Calculated properties

At the r²SCAN level, Y5Ru3 [I4/mcm] shows a mean imaginary part of the interband dielectric function from 800 to 2500 nm of 42.
According to r²SCAN, WMoNiP3 [C2/m] has a mean imaginary part of the interband dielectric function from 800 to 2500 nm of 35.
At the r²SCAN level, Ni9GaGe2 [P4/mmm] (remark: metallic, and in good metals electrons carry most of the heat) shows a Pugh's ratio B/G of 2.11, a longitudinal elastic wave velocity (v$_{l}$) of 6.08 km s⁻¹, a sound velocity v$_{T}$ (shear mode) of 3.28 km s⁻¹, an average speed of sound of 3.66 km s⁻¹, a characteristic Debye temperature Θ of 489 K and an amorphous limit of the lattice thermal conductivity of 1.4 W m⁻¹ K⁻¹.
At the r²SCAN level, orthorhombic Zr$_{2}$Ru [Cmcm, #63] shows an absorptive part of the interband relative permittivity at 0.5 eV of 54, an absorptive part of the interband relative permittivity at 0.75 eV of 45, an absorptive part of the interband relative permittivity at 1 eV of 35, an absorptive part of the interband relative permittivity at 1.25 eV of 37, an absorptive part of the interband relative permittivity at 1.5 eV of 38 and an absorptive part of the interband relative permittivity at 2 eV of 29.